{"compound": "(010) monoclinic GeCSi6 surface", "space_group": "No. 8", "system": "9.1 Å thick layer", "method": "PBEsol", "vacuum work function [eV]": 4.89}
{"compound": "stishovite (SiO2)", "system": "(001) slab, 12.1 Å thick layer", "method": "r²SCAN", "IP [eV]": 6.95, "expt.": "SiO2 (amorphous): ionisation energy 9.4 eV"}
{"compound": "Ni3Pd", "system": "(111) film, about 8 Å thick, with Co for the outermost Ni", "method": "PBE", "density of electronic states g(E) within roughly 0.2 eV on either side of the Fermi level [states/eV per atom]": 1.300, "spin polarisation of the electronic states near the Fermi level [%]": -77.74, "largest atomic spin magnetic moment [Bohr magnetons]": 1.902}
{"compound": "(0001) Te-I surface", "system": "7.9 Å thick layer", "method": "PBE", "surface energy γ [J m⁻²]": 0.52}
{"compound": "(010) monoclinic InScAl2O6 surface", "space_group": "No. 14", "system": "5.1 Å thick layer", "method": "PBEsol", "IP [eV]": 6.30}
{"compound": "Y2AlSi2", "space_group": "Immm", "system": "(100) surface, 8.1 Å film", "method": "PBE", "remark": "doubtful", "density of electronic states g(E) within roughly 0.2 eV on either side of the Fermi level [states/eV per atom]": 0.628}
{"compound": "HfTiO4", "space_group": "Pmc21", "method": "PBE0", "calculated widest DOS gap near the Fermi level E_F [eV]": 5.129, "calculated HOMO-LUMO gap [eV]": 5.129, "expt.": "HfTiO4 (orthorhombic, Pbcn): optical gap 3.42 eV (film, annealed, indirect allowed transition, XPS Hf:Ti 0.38:0.62, optical absorption)"}
{"compound": "zinc-blende AlP", "method": "HSE06@PBE", "calculated band gap E_g [eV]": 2.33, "expt.": "band gap 2.5 eV (0 K)"}
{"compound": "(11-20) trigonal In2AlAs2Sb surface", "space_group": "No. 156", "system": "6.5 Å thick layer", "method": "r²SCAN", "conduction band minimum below the vacuum level [eV]": 4.55}
{"compound": "MnTiS2Br2", "space_group": "Pmm2", "system": "sheet, 2 layers", "method": "rev-vdW-DF2", "remark": "doubtful", "net magnetic moment μ [μ_B/atom]": 0.61}
{"compound": "4H-SiC", "space_group": "P63mc", "system": "(10-10) surface, 5.4 Å film, hydrogen-capped", "method": "r²SCAN", "γ (relative to bulk and molecular H2) [J m⁻²]": -0.013}
{"compound": "Ge3C", "space_group": "R3m", "system": "(11-20) surface, 3.6 Å film", "method": "PBEsol", "calculated band gap E_g [eV]": 0.50}
{"compound": "monoclinic ordered Cd0.75Zn0.25Se0.5Te0.5", "space_group": "No. 8", "method": "PBE", "calculated minimum vertical band gap [eV]": 0.405}
{"compound": "(111) CaF2-type CoSi2 surface", "system": "18.4 Å thick layer", "method": "PBE", "vacuum work function [eV]": 5.00, "expt.": "CoSi2 (Fm-3m): work function 4.4 eV (approximate mid-value of reported values)"}
{"compound": "(10-10) wurtzite MgS surface", "system": "7.0 Å thick layer", "method": "LAK", "IP [eV]": 6.64}
{"compound": "tetragonal RuNiAl2", "space_group": "No. 123", "method": "PBEsol", "elastic constant C13 [GPa]": 126.4, "elastic constant C33 [GPa]": 336.0, "elastic constant C44 [GPa]": 116.2}
{"compound": "(11-20) rhombohedral LiNbS3 surface", "space_group": "No. 148", "system": "12.3 Å thick layer", "method": "LDA", "remark": "doubtful: it includes the strain energy of another functional's geometry", "surface energy γ [J m⁻²]": 0.53}
{"compound": "orthorhombic ordered Hf0.25Zr0.25Ti0.5O2", "space_group": "No. 47", "method": "SCAN", "remark": "doubtful: it includes the strain energy of another functional's geometry", "E_f [eV/atom]": -3.57}
{"compound": "tetragonal ZrSi5N8", "space_group": "No. 82", "system": "neutral vacant nitrogen site (next to 3 Si), 28 atoms per supercell, pure elements as reference", "method": "PBEsol", "E_f [eV]": 4.88}
{"compound": "rhombohedral ScZnAlO4", "space_group": "No. 160", "system": "neutral vacant oxygen site (next to 1 Al and 3 Sc), -3% biaxial strain in the (0001) plane of the ordered structure, 28-atom supercell, referenced to the pure elements", "method": "SevenNet-0 (machine-learned potential)", "E_f [eV]": 6.91}
{"compound": "orthorhombic SrZrO3", "space_group": "No. 74", "method": "MACE-MPA-0 (machine-learned potential)", "E_f [eV/atom]": -3.40, "expt.": "SrZrO3 (Pnma): formation enthalpy -1778.2 kJ/mol (298 K)"}
{"compound": "(111) cuprite Cu2O surface", "system": "7.4 Å thick layer", "method": "PBEsol", "surface energy γ [J m⁻²]": 0.92}
{"compound": "GeSiO4", "space_group": "P21/c", "system": "(010) surface, 6.5 Å film", "method": "vdW-DF-cx", "remark": "doubtful: it includes the strain energy of another functional's geometry", "surface energy γ [J m⁻²]": 1.37}
{"compound": "trigonal ordered Ge1.5Si1.5N4", "space_group": "No. 159", "system": "tin atom occupying a silicon lattice site, 1/6 substitution", "method": "PBE+D3(BJ)", "remark": "doubtful: it includes the strain energy of another functional's geometry", "substitution energy [eV]": 4.32}